Computed values

full-Heusler Co$_2$FeAl, point defect Sb$_{\mathrm{Co}}$, substituted fraction x = 1/16 / DFT-PBEsol / unit cell dimension a: 5.697 Å / average nearest-neighbor distance at the 8-coordinate dopant site: 2.606 Å / per-atom volume change ΔV/V$_0$: 3.805 %
MgZn$_3$Bi$_2$Sb$_2$N$_8$ (P1, No. 1) / DFT (r2SCAN) (remark: doubtful) / hole eff. mass (directional harmonic avg.): 0.954 m_e
Zr$_2$TiGa$_2$(100) (P4/mbm, No. 127), 10.5 Å thick film / BEEF-vdW / average DOS within approximately ±0.2 eV of the Fermi level: 0.946 states/eV per atom / near-E$_F$ spin polarization: 4.58 % / maximum local spin moment: 1.021 μB
Cs$_4$Cl$_3$Br (I4/mmm, No. 139), neutral point defect Va$_{\mathrm{Cs}}$ (next to 2 Br and 4 Cl), 32 atoms/cell / hybrid DFT (HSE06) / calculated widest gap in the density of states around E$_F$: 5.825 eV / calculated HOMO-LUMO energy gap ΔE$_{HL}$: 0.000 eV / total magnetic moment per cell: 1 μB / maximum local spin moment: 0.222 μB
Ga$_2$AlN$_2$As (Imm2, No. 44) / MACE-MPA-0 (machine-learned potential) (remark: doubtful: it relaxed to a cell whose proportions differ from the given one's by over 8%) / bulk modulus B: 98 GPa
NiPdSi (P$\bar{6}$2m, No. 189) / MACE-MPA-0 (machine-learned potential) (remark: doubtful: the cell and its end members may not have kept one structure) / excess enthalpy over a mechanical mixture of P$\bar{6}$2m Pd$_2$Si and P$\bar{6}$2m Ni$_2$Si: 106.6 meV atom⁻¹
HfGeS (P4/nmm, No. 129) / DFT-PBEsol / calculated HOMO-LUMO energy gap ΔE$_{HL}$: 0.000 eV
PtTe$_2$, freestanding sheet / WC / E$_{vac}$ − E$_{CBM}$: 3.95 eV